Calculated properties

| Crystal | Space group | Case | Theory | Remark | Result | experimental value |
|---|---|---|---|---|---|---|
| V<sub>3</sub>MoC<sub>4</sub> | Imma | - | DFT-PBEsol | - | mean density of states in a window of roughly ±0.4 eV centred on E<sub>F</sub> 0.557 states/eV per atom; highest Gamma-point phonon wavenumber of the calculated cell 696.3 cm⁻¹; energy relative to the P4/mmm ordering -6.450 meV atom⁻¹ | - |
| LuAlH<sub>6</sub> | R-3m | P = 4 GPa | optPBE-vdW | - | electron effective mass 0.29 m_0 | - |
| CrGaB<sub>2</sub>O<sub>6</sub> | R-3 | uniaxially strained by +1.5% along [0001] | rSCAN | - | magnetization M 0.30 μB/atom | - |
| MoPdB<sub>2</sub> | Pnma | - | DFT-PBEsol | - | calculated band-gap energy 0.00 eV | - |
| Ga2PSb | Pmc21 | - | DFT-PBEsol | - | mean atomic volume 24.0 Å³ per atom | - |
| ScIn2SiS2 | C2/c | at 1 GPa | optB88-vdW | - | mean density of states in a window of roughly ±0.4 eV centred on E<sub>F</sub> 0.255 states/eV per atom | - |
| IrCo2PtAl4 | R-3m | - | DFT (LDA) | - | calculated band-gap energy 0.00 eV | - |
| AgCu<sub>3</sub> | C2/m | (001) plane strained biaxially by +1.2% | DFT (r2SCAN) | - | cell parameter a 8.808 Å; unit cell dimension b 2.705 Å; c-axis length 4.509 Å; density 9.459 g/cm^3; mean NN distance 2.567 Å; distance from silver to the closest atom in its first coordination shell 2.629 Å | - |
| antiperovskite Ba<sub>3</sub>SnO | Pm-3m | +3.6% (110) biaxial strain, out-of-plane dimension fixed | rSCAN | - | energy relative to the unstrained structure 22.55 meV atom⁻¹; mean biaxial stress (tension positive) 2.973 GPa | - |
| AmBi | R-3m | - | PBEsol+SOC | - | magnetization M 0.00 μB/atom | - |
| CdPb<sub>2</sub>SnTe<sub>3</sub>S | Pm | - | SCAN | doubtful: it includes the strain energy of another functional's geometry | E<sub>form</sub> -0.36 eV atom⁻¹ | - |
| C6H16CoN10O8 | P-1 | +3.6% biaxial strain in the (001) plane | r2SCAN+rVV10 | - | calculated band-gap energy 1.96 eV | - |
| CeAu2Sn2 | I4/mmm | - | PET-OMat-S (machine-learned potential) | doubtful: it relaxed to a cell whose proportions differ from the given one's by over 8% | E<sub>form</sub> -0.46 eV atom⁻¹ | - |
| TaCoTe2 | P21/c | - | rev-vdW-DF2 | - | calculated band-gap energy 0.00 eV | - |
| SrGaTaO<sub>5</sub> | C2/c | uniaxially strained by +1.5% along [010] | DFT-PBEsol | - | directional harmonic mean hole mass ⟨1/m<sub>h</sub>*⟩⁻¹ 2.430 m_0; energy relative to the unstrained structure 1.793 meV atom⁻¹; uniaxial stress (tension positive) 2.959 GPa | - |
| strontia (SrO) | P6<sub>3</sub>/mmc | (11-20) plane strained biaxially by +2% | hybrid DFT (HSE06) | - | strong-absorption onset (α = 10 μm⁻¹) 5.168 eV; spectral reflectance at 589 nm 8.942 %; refractive index at a wavelength of 589 nm 1.853; optical constant k at λ = 589 nm 0.000; refractive index at a wavelength of 193 nm 2.236; optical constant k at λ = 193 nm 0.403 | unstrained SrO (Fm-3m): refractive index 1.87 (average index) |
| CoCrS2Br2 | - | sheet, +1% uniaxial strain along a shortest lattice vector | DFT (LDA) | - | electron affinity (EA) 5.70 eV | - |
| La2Rh4FeP3 | P-4m2 | - | DFT (r2SCAN) | - | density 8.198 g/cm^3; mean NN distance 2.552 Å; cell parameter a 4.135 Å; c-axis length 9.932 Å; average first-shell bond length around the P site 2.437 Å | - |
| NaAc2OsSe6 | Fm-3m | - | DFT (LDA) | - | mean density of states in a window of roughly ±0.2 eV centred on E<sub>F</sub> 0.919 states/eV per atom | - |
| 1T-Nb<sub>2</sub>CS<sub>2</sub> | P-3m1 | - | optB88-vdW | - | mean density of states in a window of roughly ±0.2 eV centred on E<sub>F</sub> 0.306 states/eV per atom | - |
| WZn<sub>7</sub> | Fm-3m | - | HSEsol | - | calculated band-gap energy 0.00 eV | - |
| ZrSnS<sub>2</sub>Se<sub>2</sub> | P3m1 | +2.4% (0001) biaxial strain, out-of-plane dimension fixed | r2SCAN+D3(BJ) | - | directional harmonic mean hole mass ⟨1/m<sub>h</sub>*⟩⁻¹ 0.775 m_0; energy relative to the unstrained structure 12.75 meV atom⁻¹; mean biaxial stress (tension positive) 3.394 GPa | - |
| vanadium monotelluride (VTe) | Cmcm | (001) plane strained biaxially by +1% | PBEsol+U | - | largest single-site spin moment (m<sub>max</sub>) 2.452 Bohr magnetons | - |
| KCaTa<sub>2</sub>O<sub>6</sub> | Cmmm | - | hybrid DFT (HSE06) | - | calculated band-gap energy 0.00 eV | - |
| BaPtSi<sub>3</sub> | I4mm | (001) plane strained biaxially by -4.5% | DFT (r2SCAN) | - | out-of-plane strain ε<sub>⊥</sub> for the (001) orientation 3.681 % | - |
| selenium (Se) | P4<sub>2</sub>/mnm | - | r2SCAN+D3(BJ) | doubtful: the k-mesh, or the interpolation on it, may be too coarse | density 4.922 g/cm^3; mean NN distance 2.186 Å; cell parameter a 5.591 Å; c-axis length 3.410 Å; average first-shell bond length around the Se site 2.186 Å | Se (phase not stated): density 4.79 g/cm³ (given as specific gravity) |
| MnFeCoPt | I-4m2 | - | DFT-PBEsol | not the ground state; without LO-TO splitting | ω<sub>max</sub>(Γ) 268 cm⁻¹ | - |
| Cu<sub>2</sub>ZnSnSSe<sub>3</sub> | P1 | - | DFT (r2SCAN) | - | E<sub>form</sub> -0.50 eV atom⁻¹ | - |
| MoGe2 | Pnma | - | DFT (r2SCAN) | - | E<sub>form</sub> -0.14 eV atom⁻¹ | - |
| Ba2CoNiSb2 | P-6m2 | - | DFT (r2SCAN) | doubtful | frequency of the lowest Γ-point optical mode (negative values denote imaginary frequencies) -341.6 cm⁻¹ | - |
| CuPdTi<sub>2</sub> | Pm | - | EAM (force field) | - | G<sub>H</sub> 30.83 GPa; Hill Young's modulus E<sub>H</sub> 85.23 GPa; Voigt-Reuss-Hill Poisson ratio ν<sub>VRH</sub> 0.382; aggregate compressional wave velocity V<sub>P</sub> 4.818 km s⁻¹; transverse elastic wave velocity in the polycrystal 2.104 km s⁻¹; Debye characteristic temperature from elastic data 281.7 K | - |
| Cr3MnO8 | Cm | - | DFT-PBEsol | - | magnetization M 0.75 μB/atom | - |